Relaxed structures from a DFT study of Al(CH3CH(CH2)CH3)2(iPr-amd) adsorbed on Al-terminated Ni2Al3(10-11)

They can include metastable forms and reference structures, such as a clean host or a free molecule. Learned potentials proposed many of the starting structures, and made any amorphous part.

A slab (Al97C16H35N2Ni48), relaxed in rev-vdW-DF2 with the first 80 atoms held:
198
Lattice="14.4624 0 0 -5.5086 13.3723 0 0 0 30" pbc="T T F"
Al 3.022 0.398 6
Al 11.372 2.069 6
Al 5.26 3.741 6
Al -0.852 5.412 6
Al 7.498 7.084 6
Al 1.386 8.755 6
Al 9.737 10.427 6
Al 3.625 12.099 6
Al 5.679 1.039 6.107
Al 8.526 1.554 6.054
Al -0.432 2.711 6.107
Al 2.414 3.226 6.054
Al 7.918 4.382 6.107
Al 10.764 4.897 6.054
Al 1.806 6.054 6.107
Al 4.652 6.569 6.054
Al 10.156 7.725 6.107
Al -1.46 8.24 6.054
Al 4.044 9.397 6.107
Al 6.891 9.912 6.054
Al -2.068 11.068 6.107
Al 0.779 11.583 6.054
Al 6.283 12.74 6.107
Al -5.333 13.255 6.054
Ni 1.365 1.507 7.418
Ni 9.716 3.178 7.418
Ni 3.604 4.85 7.418
Ni -2.508 6.521 7.418
Ni 5.842 8.193 7.418
Ni -0.27 9.864 7.418
Ni 8.081 11.536 7.418
Ni 1.969 13.207 7.418
Ni 10.133 0.478 7.528
Ni 4.022 2.149 7.528
Ni 12.372 3.821 7.528
Ni 6.26 5.492 7.528
Ni 0.148 7.164 7.528
Ni 8.498 8.835 7.528
Ni 2.386 10.507 7.528
Ni -3.725 12.178 7.528
Al 5.819 0.945 8.839
Al -0.292 2.617 8.839
Al 8.058 4.288 8.839
Al 1.946 5.96 8.839
Al 10.296 7.631 8.839
Al 4.184 9.303 8.839
Al -1.928 10.974 8.839
Al 6.423 12.646 8.839
Al 2.973 0.43 8.892
Al 8.477 1.587 8.946
Al 11.324 2.102 8.892
Al 2.365 3.258 8.946
Al 5.212 3.773 8.892
Al 10.716 4.929 8.946
Al -0.9 5.445 8.892
Al 4.604 6.601 8.946
Al 7.45 7.116 8.892
Al -1.508 8.273 8.946
Al 1.338 8.788 8.892
Al 6.843 9.944 8.946
Al 9.689 10.459 8.892
Al 0.73 11.616 8.946
Al 3.577 12.131 8.892
Al -5.381 13.287 8.946
Ni 10.275 0.383 10.257
Ni 4.163 2.054 10.257
Ni 12.514 3.726 10.257
Ni 6.402 5.397 10.257
Ni 0.29 7.069 10.257
Ni 8.64 8.74 10.257
Ni 2.529 10.412 10.257
Ni -3.583 12.083 10.257
Ni 12.932 1.025 10.366
Ni 6.82 2.696 10.366
Ni 0.708 4.368 10.366
Ni 9.058 6.04 10.366
Ni 2.946 7.711 10.366
Ni -3.166 9.383 10.366
Ni 5.185 11.054 10.366
Ni -0.927 12.726 10.366
Al 10.838 4.868 11.629
Al 4.729 6.526 11.647
Al 0.852 11.554 11.646
Al -5.281 13.181 11.643
Al 2.899 0.451 11.737
Al 8.617 1.484 11.716
Al 11.271 2.176 11.715
Al -0.315 2.617 11.706
Al 2.501 3.171 11.672
Al 8.055 4.279 11.686
Al 1.919 5.988 11.73
Al -1.371 8.185 11.655
Al 4.17 9.308 11.702
Al 7.005 9.835 11.717
Al -1.93 10.99 11.709
Al 3.509 12.146 11.737
Al 5.753 0.981 11.783
Al 5.181 3.818 11.771
Al -0.93 5.461 11.786
Al 7.4 7.124 11.775
Al 10.239 7.666 11.756
Al 1.308 8.82 11.796
Al 9.669 10.496 11.757
Al 6.345 12.713 11.796
Ni 5.349 10.967 13.101
Ni 13.111 0.882 13.232
Ni 6.951 2.572 13.231
Ni 0.86 4.255 13.193
Ni 9.247 5.915 13.21
Ni 3.146 7.595 13.244
Ni -2.994 9.26 13.187
Ni 7.996 11.544 13.202
Ni 1.246 1.563 13.279
Ni 9.567 3.222 13.303
Ni 3.517 4.908 13.269
Ni -2.57 6.556 13.271
Ni 5.759 8.28 13.283
Ni -0.341 9.948 13.302
Ni -0.723 12.608 13.274
Ni 1.925 13.325 13.28
Al 11.165 1.761 14.314
Al 11.146 4.573 14.332
Al 3.076 0.49 14.391
Al -0.649 2.787 14.429
Al 7.681 4.551 14.356
Al 5.054 6.33 14.392
Al -1.222 8.099 14.446
Al 3.939 9.578 14.427
Al 9.587 10.239 14.433
Al -2.275 11.166 14.409
Al 1.256 11.377 14.356
Al 3.857 12.405 14.355
Al -5.009 12.971 14.398
Al 2.564 3.105 14.496
Al 5.167 3.605 14.457
Al -0.801 5.439 14.513
Al 1.777 6.08 14.498
Al 7.613 7.279 14.456
Al 1.401 8.725 14.513
Al 10.215 7.677 14.562
Al 5.772 0.942 14.728
Al 8.521 1.611 14.813
Al 6.845 9.907 14.787
Al 6.487 12.613 14.77
H 9.442 4.197 16.475
H 4.09 0.167 16.555
N 6.069 0.658 16.651
N 8.18 1.681 16.747
H 11.101 2.237 16.773
H -0.221 11.401 16.84
Al 6.435 11.203 17.075
C 4.868 0.108 17.345
C 7.165 1.009 17.336
H 3.836 11.072 17.25
C 9.033 3.913 17.458
H 7.995 4.274 17.518
H 3.797 8.482 17.463
H 8.929 11.44 17.467
H 10.59 0.792 17.679
C 10.546 1.89 17.662
C 9.107 2.4 17.677
C -0.59 11.99 17.696
H 1.197 0.108 17.849
H 13.21 0.394 17.812
H 5.547 8.436 17.774
H -1.611 11.644 17.924
C 4.654 11.086 18.002
H 4.35 2.057 18.149
C 8.073 11.65 18.139
H 9.627 4.434 18.224
C 4.563 8.561 18.257
C 4.323 1.002 18.463
H 11.087 2.279 18.539
H 0.041 11.744 18.562
H 4.52 12.037 18.558
C 8.142 13.121 18.602
H 3.275 0.735 18.655
H 8.739 2.244 18.696
C 0.634 0.216 18.792
C 7.314 0.599 18.79
H 8.347 0.278 18.979
H 4.412 7.718 18.95
C 4.448 9.91 18.974
H 2.274 9.973 18.956
H 8.211 10.982 19.011
H 1.155 13.131 19.024
H 0.688 1.274 19.102
H 4.864 0.904 19.412
H 7.071 1.414 19.487
H -4.37 12.977 19.559
C 3.096 10.01 19.693
H 5.243 9.953 19.745
H 6.288 13.015 19.763
C 7.334 13.336 19.884
H 12.842 1.022 20.19
H 3.01 10.958 20.246
H 2.947 9.184 20.406
H 7.767 12.746 20.709

A slab (Al97C16H35N2Ni48), relaxed in rev-vdW-DF2 with the first 80 atoms held:
198
Lattice="14.4624 0 0 -5.5086 13.3723 0 0 0 30" pbc="T T F"
Al 3.022 0.398 6
Al 11.372 2.069 6
Al 5.26 3.741 6
Al -0.852 5.412 6
Al 7.498 7.084 6
Al 1.386 8.755 6
Al 9.737 10.427 6
Al 3.625 12.099 6
Al 5.679 1.039 6.107
Al 8.526 1.554 6.054
Al -0.432 2.711 6.107
Al 2.414 3.226 6.054
Al 7.918 4.382 6.107
Al 10.764 4.897 6.054
Al 1.806 6.054 6.107
Al 4.652 6.569 6.054
Al 10.156 7.725 6.107
Al -1.46 8.24 6.054
Al 4.044 9.397 6.107
Al 6.891 9.912 6.054
Al -2.068 11.068 6.107
Al 0.779 11.583 6.054
Al 6.283 12.74 6.107
Al -5.333 13.255 6.054
Ni 1.365 1.507 7.418
Ni 9.716 3.178 7.418
Ni 3.604 4.85 7.418
Ni -2.508 6.521 7.418
Ni 5.842 8.193 7.418
Ni -0.27 9.864 7.418
Ni 8.081 11.536 7.418
Ni 1.969 13.207 7.418
Ni 10.133 0.478 7.528
Ni 4.022 2.149 7.528
Ni 12.372 3.821 7.528
Ni 6.26 5.492 7.528
Ni 0.148 7.164 7.528
Ni 8.498 8.835 7.528
Ni 2.386 10.507 7.528
Ni -3.725 12.178 7.528
Al 5.819 0.945 8.839
Al -0.292 2.617 8.839
Al 8.058 4.288 8.839
Al 1.946 5.96 8.839
Al 10.296 7.631 8.839
Al 4.184 9.303 8.839
Al -1.928 10.974 8.839
Al 6.423 12.646 8.839
Al 2.973 0.43 8.892
Al 8.477 1.587 8.946
Al 11.324 2.102 8.892
Al 2.365 3.258 8.946
Al 5.212 3.773 8.892
Al 10.716 4.929 8.946
Al -0.9 5.445 8.892
Al 4.604 6.601 8.946
Al 7.45 7.116 8.892
Al -1.508 8.273 8.946
Al 1.338 8.788 8.892
Al 6.843 9.944 8.946
Al 9.689 10.459 8.892
Al 0.73 11.616 8.946
Al 3.577 12.131 8.892
Al -5.381 13.287 8.946
Ni 10.275 0.383 10.257
Ni 4.163 2.054 10.257
Ni 12.514 3.726 10.257
Ni 6.402 5.397 10.257
Ni 0.29 7.069 10.257
Ni 8.64 8.74 10.257
Ni 2.529 10.412 10.257
Ni -3.583 12.083 10.257
Ni 12.932 1.025 10.366
Ni 6.82 2.696 10.366
Ni 0.708 4.368 10.366
Ni 9.058 6.04 10.366
Ni 2.946 7.711 10.366
Ni -3.166 9.383 10.366
Ni 5.185 11.054 10.366
Ni -0.927 12.726 10.366
Al 2.485 3.172 11.635
Al -1.383 8.188 11.65
Al 6.967 9.868 11.637
Al 0.857 11.532 11.65
Al -5.236 13.19 11.639
Al 5.84 0.948 11.694
Al 8.63 1.5 11.726
Al 11.257 2.147 11.677
Al -0.321 2.645 11.713
Al 5.152 3.793 11.747
Al 10.853 4.822 11.725
Al 1.915 5.977 11.705
Al 4.735 6.514 11.669
Al 7.409 7.165 11.746
Al 10.303 7.611 11.692
Al 4.157 9.327 11.706
Al -1.968 11.002 11.747
Al 6.39 12.66 11.709
Al 2.955 0.458 11.784
Al 8.002 4.326 11.77
Al -0.946 5.478 11.784
Al 1.301 8.813 11.783
Al 9.654 10.467 11.783
Al 3.529 12.161 11.785
Ni 13.117 0.903 13.137
Ni 7.009 2.608 13.247
Ni 9.634 3.235 13.246
Ni 0.89 4.238 13.209
Ni 9.21 5.899 13.245
Ni 3.085 7.619 13.191
Ni -2.984 9.252 13.22
Ni 5.375 10.939 13.215
Ni -0.737 12.607 13.22
Ni 1.301 1.557 13.268
Ni 3.489 4.932 13.258
Ni 5.722 8.27 13.259
Ni -0.342 9.912 13.284
Ni 8.008 11.581 13.271
Ni -2.665 6.517 13.369
Ni 1.912 13.354 13.368
Al 11.384 2.074 14.278
Al 5.49 1.197 14.364
Al 2.785 2.999 14.392
Al 5.332 3.898 14.404
Al 1.644 6.117 14.448
Al 7.38 6.957 14.403
Al 9.936 7.841 14.361
Al -1.169 7.988 14.399
Al 3.925 9.521 14.45
Al 7.244 9.656 14.393
Al 1.121 11.41 14.4
Al -5.135 13.125 14.44
Al 2.991 0.31 14.499
Al -0.462 2.7 14.47
Al -0.966 5.258 14.467
Al 4.774 6.488 14.501
Al 1.392 8.752 14.515
Al 9.807 10.491 14.497
Al -2.065 11.067 14.533
Al 3.718 12.259 14.469
Al 6.273 12.789 14.463
Al 7.969 4.348 14.673
Al 8.715 1.605 14.825
Al 10.784 4.709 14.824
H 12.622 1.661 16.494
H 6.302 0.654 16.604
C 8.623 3.908 16.593
H 10.659 7.317 16.578
N 8.75 2.348 16.735
N 10.119 4.382 16.734
H 5.918 2.363 16.985
H 8.955 6.976 17.014
H 11.521 0.421 17.059
H -1.986 5.913 17.112
H 0.024 0.036 17.229
H 2.967 13.013 17.151
C 12.015 1.366 17.374
C 6.4 1.454 17.365
C 9.993 6.9 17.36
H 6.675 4.143 17.499
H 7.623 5.609 17.483
C 7.696 4.524 17.636
C 7.868 1.648 17.744
Al 10.486 2.641 17.676
C 10.429 5.481 17.727
H -0.004 2.561 17.895
H 7.731 12.315 17.883
C 11.938 5.504 17.983
C 8.471 0.276 18.053
C 8.36 13.187 18.122
H 5.83 1.113 18.244
H 12.351 4.506 18.181
H 10.105 7.56 18.235
H 9.505 0.337 18.425
C 13.022 1.038 18.497
H 7.89 2.245 18.668
H 7.982 4.35 18.686
H 9.928 5.228 18.672
C -0.521 2.22 18.811
H -2.297 6.143 18.85
H 2.364 13.135 18.821
H 9.052 12.903 18.932
H -1.074 3.077 19.223
H 12.47 0.781 19.418
H 0.251 1.942 19.546
C 10.273 2.958 19.666
H 9.412 3.609 19.9
H 11.149 3.598 19.89
H 10.526 0.837 20.199
H 8.108 1.433 20.608
C 10.275 1.793 20.697
C 8.9 1.611 21.349
H 12.336 2.114 21.365
C 11.326 2.014 21.791
H 8.628 2.516 21.916
H 8.899 0.761 22.049
H 11.106 2.939 22.348
H 11.343 1.18 22.511

A slab (Al97C16H35N2Ni48), relaxed in rev-vdW-DF2 with the first 80 atoms held:
198
Lattice="14.4624 0 0 -5.5086 13.3723 0 0 0 30" pbc="T T F"
Al 3.022 0.398 6
Al 11.372 2.069 6
Al 5.26 3.741 6
Al -0.852 5.412 6
Al 7.498 7.084 6
Al 1.386 8.755 6
Al 9.737 10.427 6
Al 3.625 12.099 6
Al 5.679 1.039 6.107
Al 8.526 1.554 6.054
Al -0.432 2.711 6.107
Al 2.414 3.226 6.054
Al 7.918 4.382 6.107
Al 10.764 4.897 6.054
Al 1.806 6.054 6.107
Al 4.652 6.569 6.054
Al 10.156 7.725 6.107
Al -1.46 8.24 6.054
Al 4.044 9.397 6.107
Al 6.891 9.912 6.054
Al -2.068 11.068 6.107
Al 0.779 11.583 6.054
Al 6.283 12.74 6.107
Al -5.333 13.255 6.054
Ni 1.365 1.507 7.418
Ni 9.716 3.178 7.418
Ni 3.604 4.85 7.418
Ni -2.508 6.521 7.418
Ni 5.842 8.193 7.418
Ni -0.27 9.864 7.418
Ni 8.081 11.536 7.418
Ni 1.969 13.207 7.418
Ni 10.133 0.478 7.528
Ni 4.022 2.149 7.528
Ni 12.372 3.821 7.528
Ni 6.26 5.492 7.528
Ni 0.148 7.164 7.528
Ni 8.498 8.835 7.528
Ni 2.386 10.507 7.528
Ni -3.725 12.178 7.528
Al 5.819 0.945 8.839
Al -0.292 2.617 8.839
Al 8.058 4.288 8.839
Al 1.946 5.96 8.839
Al 10.296 7.631 8.839
Al 4.184 9.303 8.839
Al -1.928 10.974 8.839
Al 6.423 12.646 8.839
Al 2.973 0.43 8.892
Al 8.477 1.587 8.946
Al 11.324 2.102 8.892
Al 2.365 3.258 8.946
Al 5.212 3.773 8.892
Al 10.716 4.929 8.946
Al -0.9 5.445 8.892
Al 4.604 6.601 8.946
Al 7.45 7.116 8.892
Al -1.508 8.273 8.946
Al 1.338 8.788 8.892
Al 6.843 9.944 8.946
Al 9.689 10.459 8.892
Al 0.73 11.616 8.946
Al 3.577 12.131 8.892
Al -5.381 13.287 8.946
Ni 10.275 0.383 10.257
Ni 4.163 2.054 10.257
Ni 12.514 3.726 10.257
Ni 6.402 5.397 10.257
Ni 0.29 7.069 10.257
Ni 8.64 8.74 10.257
Ni 2.529 10.412 10.257
Ni -3.583 12.083 10.257
Ni 12.932 1.025 10.366
Ni 6.82 2.696 10.366
Ni 0.708 4.368 10.366
Ni 9.058 6.04 10.366
Ni 2.946 7.711 10.366
Ni -3.166 9.383 10.366
Ni 5.185 11.054 10.366
Ni -0.927 12.726 10.366
Al 2.5 3.212 11.636
Al 10.829 4.844 11.64
Al 6.951 9.861 11.642
Al 0.837 11.524 11.642
Al 5.802 0.945 11.712
Al 8.612 1.495 11.66
Al -0.286 2.63 11.691
Al -0.984 5.46 11.711
Al 4.745 6.495 11.714
Al 10.273 7.643 11.709
Al -1.348 8.179 11.714
Al 1.317 8.843 11.745
Al 4.184 9.29 11.69
Al 9.627 10.476 11.75
Al 6.376 12.666 11.733
Al -5.242 13.197 11.669
Al 2.941 0.485 11.768
Al 11.296 2.129 11.783
Al 5.173 3.789 11.775
Al 8.016 4.326 11.752
Al 1.875 5.999 11.792
Al 7.406 7.161 11.752
Al -2.006 11.046 11.796
Al 3.527 12.143 11.793
Ni -3.018 9.298 13.114
Ni 13.089 0.926 13.176
Ni 6.991 2.59 13.18
Ni 9.261 5.914 13.227
Ni 3.079 7.561 13.218
Ni -0.375 9.89 13.184
Ni 5.35 10.921 13.236
Ni 1.27 1.581 13.276
Ni 9.663 3.232 13.278
Ni 0.945 4.257 13.274
Ni 3.571 4.94 13.303
Ni -2.59 6.622 13.275
Ni 5.723 8.241 13.305
Ni 7.993 11.597 13.256
Ni -0.741 12.591 13.251
Ni 1.858 13.258 13.305
Al 2.863 2.949 14.335
Al -0.643 5.74 14.307
Al 3.737 9.51 14.348
Al 5.502 1.168 14.432
Al -0.618 2.885 14.37
Al 11.205 4.686 14.381
Al 7.428 6.951 14.411
Al 10.026 7.847 14.448
Al 1.14 8.446 14.371
Al 7.285 9.657 14.362
Al 9.866 10.556 14.425
Al 1.111 11.248 14.383
Al 2.944 0.237 14.455
Al 8.721 1.418 14.459
Al 11.352 2.003 14.507
Al 5.389 3.901 14.463
Al 3.653 12.147 14.51
Al 6.258 12.751 14.507
Al -5.182 13.16 14.486
Al 7.974 4.359 14.557
Al 4.711 6.58 14.741
Al 1.978 5.895 14.833
Al -1.53 8.274 14.791
Al -1.922 10.977 14.755
H 5.598 8.504 16.311
H 1.31 3.128 16.551
H -0.535 4.944 16.634
N 4.339 6.932 16.626
N 2.324 5.754 16.782
Al -1.577 9.637 17.083
C 5.217 7.991 17.215
H 0.975 10.15 17.153
H 6.963 6.694 17.32
C 3.389 6.338 17.364
H 0.699 12.68 17.447
C 1.613 3.486 17.55
C -0.065 5.393 17.526
H -0.184 6.486 17.475
H 3.538 9.361 17.463
H 10.419 9.248 17.597
H 2.668 3.213 17.707
C 1.402 4.996 17.68
H -1.034 12.489 17.794
H -2.671 7.033 17.908
C 6.478 7.482 17.919
C 0.208 9.985 17.94
H 7.194 8.312 18.024
C 4.467 9.081 17.988
H 5.101 9.98 18.042
H 9.356 7.122 18.223
C -3.14 9.128 18.227
H 1 2.946 18.288
C -0.031 12.487 18.255
H -0.635 5.021 18.392
H 0.52 9.047 18.447
H 1.648 5.259 18.712
C -3.061 7.67 18.73
C 3.545 6.293 18.871
H 6.301 7.074 18.924
C 0.279 11.153 18.94
H 2.44 11.409 18.89
H 4.204 8.805 19.017
H 0.023 13.33 18.962
C 10.023 7.111 19.098
H -3.283 9.806 19.091
H 3.571 5.248 19.214
H 4.48 6.752 19.182
H 2.72 6.802 19.39
H 10.087 6.072 19.463
C 1.645 11.224 19.633
H -1.091 7.907 19.663
H -0.488 10.989 19.724
C -2.099 7.544 19.914
H 9.555 7.723 19.888
H 1.879 10.278 20.146
H -2.011 6.499 20.254
H 1.684 12.035 20.379
H -2.463 8.144 20.765

A slab (Al97C16H35N2Ni48), relaxed in rev-vdW-DF2 with the first 80 atoms held:
198
Lattice="14.4624 0 0 -5.5086 13.3723 0 0 0 30" pbc="T T F"
Al 3.022 0.398 6
Al 11.372 2.069 6
Al 5.26 3.741 6
Al -0.852 5.412 6
Al 7.498 7.084 6
Al 1.386 8.755 6
Al 9.737 10.427 6
Al 3.625 12.099 6
Al 5.679 1.039 6.107
Al 8.526 1.554 6.054
Al -0.432 2.711 6.107
Al 2.414 3.226 6.054
Al 7.918 4.382 6.107
Al 10.764 4.897 6.054
Al 1.806 6.054 6.107
Al 4.652 6.569 6.054
Al 10.156 7.725 6.107
Al -1.46 8.24 6.054
Al 4.044 9.397 6.107
Al 6.891 9.912 6.054
Al -2.068 11.068 6.107
Al 0.779 11.583 6.054
Al 6.283 12.74 6.107
Al -5.333 13.255 6.054
Ni 1.365 1.507 7.418
Ni 9.716 3.178 7.418
Ni 3.604 4.85 7.418
Ni -2.508 6.521 7.418
Ni 5.842 8.193 7.418
Ni -0.27 9.864 7.418
Ni 8.081 11.536 7.418
Ni 1.969 13.207 7.418
Ni 10.133 0.478 7.528
Ni 4.022 2.149 7.528
Ni 12.372 3.821 7.528
Ni 6.26 5.492 7.528
Ni 0.148 7.164 7.528
Ni 8.498 8.835 7.528
Ni 2.386 10.507 7.528
Ni -3.725 12.178 7.528
Al 5.819 0.945 8.839
Al -0.292 2.617 8.839
Al 8.058 4.288 8.839
Al 1.946 5.96 8.839
Al 10.296 7.631 8.839
Al 4.184 9.303 8.839
Al -1.928 10.974 8.839
Al 6.423 12.646 8.839
Al 2.973 0.43 8.892
Al 8.477 1.587 8.946
Al 11.324 2.102 8.892
Al 2.365 3.258 8.946
Al 5.212 3.773 8.892
Al 10.716 4.929 8.946
Al -0.9 5.445 8.892
Al 4.604 6.601 8.946
Al 7.45 7.116 8.892
Al -1.508 8.273 8.946
Al 1.338 8.788 8.892
Al 6.843 9.944 8.946
Al 9.689 10.459 8.892
Al 0.73 11.616 8.946
Al 3.577 12.131 8.892
Al -5.381 13.287 8.946
Ni 10.275 0.383 10.257
Ni 4.163 2.054 10.257
Ni 12.514 3.726 10.257
Ni 6.402 5.397 10.257
Ni 0.29 7.069 10.257
Ni 8.64 8.74 10.257
Ni 2.529 10.412 10.257
Ni -3.583 12.083 10.257
Ni 12.932 1.025 10.366
Ni 6.82 2.696 10.366
Ni 0.708 4.368 10.366
Ni 9.058 6.04 10.366
Ni 2.946 7.711 10.366
Ni -3.166 9.383 10.366
Ni 5.185 11.054 10.366
Ni -0.927 12.726 10.366
Al 8.608 1.515 11.645
Al 10.853 4.851 11.636
Al 4.727 6.551 11.639
Al -1.384 8.177 11.636
Al 0.844 11.521 11.642
Al -5.289 13.191 11.643
Al 5.774 0.976 11.713
Al -0.325 2.614 11.729
Al 2.498 3.169 11.663
Al 8.041 4.306 11.704
Al 1.936 5.989 11.729
Al 7.401 7.137 11.747
Al 6.987 9.847 11.702
Al -1.952 10.985 11.707
Al 3.501 12.182 11.671
Al 2.918 0.448 11.778
Al 11.291 2.14 11.775
Al 5.174 3.816 11.78
Al -0.923 5.46 11.787
Al 10.25 7.663 11.75
Al 1.29 8.801 11.776
Al 4.118 9.349 11.794
Al 9.651 10.496 11.752
Al 6.354 12.687 11.793
Ni 6.984 2.596 13.197
Ni 0.872 4.256 13.191
Ni 9.266 5.907 13.193
Ni -2.964 9.243 13.196
Ni 5.354 10.936 13.193
Ni -0.77 12.614 13.202
Ni 1.863 13.275 13.205
Ni 13.098 0.833 13.32
Ni 1.267 1.557 13.297
Ni 9.613 3.232 13.274
Ni 3.519 4.918 13.297
Ni -2.557 6.554 13.276
Ni 3.188 7.621 13.317
Ni 5.785 8.277 13.279
Ni -0.358 9.937 13.277
Ni 7.977 11.557 13.285
Al 5.078 6.335 14.345
Al 3.613 12.091 14.274
Al 8.729 1.38 14.438
Al 7.783 4.503 14.436
Al 11.077 4.65 14.405
Al 7.632 7.211 14.404
Al -1.108 8.041 14.406
Al 9.672 10.26 14.414
Al -2.227 11.146 14.441
Al 1.012 11.461 14.435
Al -4.963 12.954 14.354
Al 3.071 0.447 14.494
Al 5.662 1.056 14.488
Al 11.306 1.916 14.457
Al -0.557 2.756 14.467
Al 2.614 3.091 14.465
Al 5.234 3.674 14.498
Al -0.822 5.389 14.516
Al 1.713 6.149 14.466
Al 1.508 8.873 14.455
Al 10.221 7.683 14.551
Al 7.014 9.829 14.668
Al 4.196 9.443 14.803
Al 6.268 12.573 14.797
H 2.534 12.947 16.485
H 14.101 0.175 16.575
H 4.291 6.839 16.582
C 6.337 10.27 16.57
N 4.857 9.762 16.714
N 6.17 11.833 16.704
H 6.013 7.182 16.954
H 2.011 11.361 17.013
H 9.003 11.859 17.021
H 12.009 1.225 17.132
H 2.478 8.399 17.17
H 5.57 0.077 17.349
C 4.988 7.252 17.338
C 2.592 12.251 17.341
C 8.496 12.771 17.36
H 7.357 8.591 17.47
H 8.285 10.072 17.491
C 7.269 9.675 17.619
Al 4.434 11.468 17.636
C 4.572 8.672 17.723
C 7.024 12.561 17.72
H 7.618 1.59 17.771
C 11.91 0.558 18.005
C 3.078 8.658 18.059
H 4.912 6.591 18.216
H -0.039 11.863 18.151
H 9.041 13.153 18.238
H 10.841 0.496 18.254
C 0.324 12.897 18.27
H 2.715 9.621 18.444
C 1.839 12.932 18.507
H 5.116 8.934 18.642
C 7.81 1.008 18.69
H 6.97 9.847 18.665
H 6.996 11.98 18.653
H 2.878 7.898 18.829
H 12.425 1.037 18.852
H 8.887 1.077 18.907
H -0.229 13.361 19.102
H 2.035 12.389 19.448
H 7.271 1.501 19.514
C 4.577 11.474 19.653
H 4.372 12.55 19.827
H 3.62 11.002 19.952
H 6.623 10.86 20.198
H 5.096 8.907 20.668
C 5.645 11.036 20.684
H 6.206 13.07 21.258
C 5.258 9.728 21.383
C 5.881 12.13 21.732
H 4.32 9.863 21.948
H 6.037 9.406 22.091
H 4.949 12.341 22.282
H 6.649 11.834 22.464
